Calculated properties

With PBEsol on HSE06 geometries, we obtain for a substitutional gold dopant in silicon-I (charge 0, spin 1/2, about C1 symmetry, nucleus: Si with 3 Si at 2.33 to 2.36 Å and 1 Au at 2.44 Å, with the most spin) (remark: not the lowest state that a search found; the ground state is unsure) a net spin on the atom (in its Voronoi cell) of 0.157 electrons. With r2SCAN on HSE06 geometries, we obtain for a vacancy of Si next to interstitial O in 4H-SiC (P63mc) (4H polytype, charge +1, spin 1/2, on the hexagonal site of Si, about Cs symmetry, nucleus: C with 4 Si at 1.88 to 1.89 Å, 2.88 Å from the atom with the most spin, mean of 2 alike) (remark: a lower, rearranged state exists) a net spin on the atom (in its Voronoi cell) of 0.040 electrons. With DD-PBE0 on HSE06 geometries, we obtain for nitrogen incorporated on the oxygen sublattice in rutile tin dioxide (P4_2/mnm) (charge +1, spin 1, about Cs symmetry, nucleus: Sn with 6 O at 2.05 to 2.11 Å, 4.96 Å from the atom with the most spin, mean of 2 alike) (remark: this charge is never the stable one) a net spin on the atom (in its Voronoi cell) of 0.000 electrons. Calculations on an iron interstitial in monoclinic hafnium oxide (charge -1, spin 1/2, about C1 symmetry, nucleus: Hf with 7 O at 2.10 to 2.26 Å and 1 Fe at 2.70 Å, 2.7 Å from the atom with the most spin) with r2SCAN on HSE06 geometries yield a net spin on the atom (in its Voronoi cell) of -0.066 electrons. With DD-PBE0 on HSE06 geometries, we obtain for copper incorporated on the silicon sublattice in zinc-blende Si0.5Ge0.5 (an ordered alloy, charge 0, spin 1/2, about Cs symmetry, nucleus: Si with 4 Ge at 2.40 to 2.41 Å, 5.99 Å from the atom with the most spin) (remark: not the lowest state that a search found; not HSE06's ground state; probably depends on the cell's size; a mean over unlike nuclei or directions; sensitive to the k-mesh) a net spin on the atom (in its Voronoi cell) of 0.041 electrons. With HSE06, we obtain for interstitial F next to interstitial F in alpha-quartz SiO2 (P3221) (charge -1, spin 1/2, about C1 symmetry, nucleus: Si with 4 O at 1.60 to 1.66 Å, 1.66 Å from the atom with the most spin) (remark: this charge is never the stable one; HSE06, which gave the structure, may spread the hole too far) a net spin on the atom (in its Voronoi cell) of 0.000 electrons, a net s spin on the atom (in its PAW sphere) of -0.002 electrons, a net p spin on the atom (in its PAW sphere) of -0.004 electrons and a net d spin on the atom (in its PAW sphere) of 0.003 electrons. With PBEsol on HSE06 geometries, we obtain for C on Al's site in alpha-Al2O3 (R-3c) (charge 0, spin 1/2, about C3 symmetry, nucleus: Al with 6 O at 1.76 to 2.19 Å, 2.95 Å from the atom with the most spin, mean of 3 alike) a net spin on the atom (in its Voronoi cell) of 0.004 electrons. With HSE06, we obtain for a tin–vacancy defect pair (Sn_In–Va_Ga) in InGaZnO4 (IGZO) (P2/m) (Ga and Zn ordered in rows, charge -1, spin 1/2, on the In site with 6 O at a mean 2.19 Å, about C1 symmetry, nucleus: Zn with 4 O at 1.95 to 2.01 Å, 1.98 Å from the atom with the most spin) a net spin on the atom (in its Voronoi cell) of 0.007 electrons, a net s spin on the atom (in its PAW sphere) of -0.004 electrons, a net p spin on the atom (in its PAW sphere) of -0.005 electrons and a net d spin on the atom (in its PAW sphere) of 0.016 electrons. Calculations on Ti on Si's site next to a vacancy of N in beta-Si3N4 (P63/m) (charge -2, spin 1/2, on the N site with 3 Si at a mean 1.74 Å, about Cs symmetry, nucleus: Si with 4 N at 1.67 to 1.75 Å, 2.99 Å from the atom with the most spin, mean of 2 alike) with DD-PBE0 on HSE06 geometries yield a net spin on the atom (in its Voronoi cell) of 0.003 electrons. With r2SCAN on HSE06 geometries, we obtain for zinc incorporated on the silicon sublattice in sinoite (disilicon dinitride oxide) (charge -1, spin 1/2, about C1 symmetry, nucleus: Si with 1 O at 1.62 Å and 3 N at 1.71 to 1.73 Å, 1.73 Å from the atom with the most spin, the lower in isotropic coupling's size of 2 such) a net spin on the atom (in its Voronoi cell) of 0.002 electrons. With r2SCAN on HSE06 geometries, we obtain for As on C's site next to a vacancy of C in C (Fd-3m) (charge +1, spin 1, about D3d symmetry, nucleus: C with 4 C at 1.51 to 1.56 Å, 1.51 Å from the atom with the most spin, mean of 12 alike) a net spin on the atom (in its Voronoi cell) of 0.010 electrons. Calculations on silicon incorporated on the nitrogen sublattice in wurtzite aluminum nitride (P6_3mc) (charge +2, spin 3/2, about C3v symmetry, nucleus: Si with 4 Al at 2.39 to 2.42 Å, part of the defect and with the most spin) with DD-PBE0 on HSE06 geometries yield a net spin on the atom (in its Voronoi cell) of 1.447 electrons.